DFT results

rhombohedral Ba3SeO6 [R-3, no. 148], Cs-for-Ba substitution (6-fold site), 1 of 9 replaced
functional: PBEsol+D3(BJ)
remark: doubtful: it includes the strain energy of another functional's geometry
substitutional energy: 4.75 eV